## the aqueous equilibrium [MnCl(H2O)5]²⁺ ⇌ [MnCl(OH)(H2O)4]⁺ + H⁺
PBE0-D3(BJ)/SMD//B3LYP-D4 with 12 explicit outer waters results
remark: the same calculation in ωB97M-V/SMD missed its lab check; the method's mean absolute error on like measurements is 2.2 log units
pKa at 25 °C: -0.4